{"formula": "rhombohedral KThPt4", "sg": "R-3m, no. 166", "xc": "r2SCAN meta-GGA", "remark": "with most of the surface rearranged", "proportion of the equilibrium crystal habit covered by {100} faces [%]": 0.0}
{"formula": "trigonal NaLiSc2Te4", "sg": "P-3m1, no. 164", "xc": "r2SCAN+rVV10", "density [g/cc]": 4.84, "formation energy with respect to competing phases [meV/atom]": 2, "atomization energy per atom [eV atom⁻¹]": 4.05}
{"formula": "orthorhombic TiMnSi", "sg": "Pnma, no. 62", "xc": "r2SCAN meta-GGA", "density [g/cc]": 5.12, "formation energy with respect to competing phases [meV/atom]": 13, "atomization energy per atom [eV atom⁻¹]": 4.85, "Fermi-level density of states [per eV per atom]": 0.21}
{"formula": "trigonal MgSc2ZrTe6", "sg": "P-31m, no. 162", "case": "element: Te", "xc": "r2SCAN+rVV10", "surface tellurium vacancy formation energy [eV]": 3.15}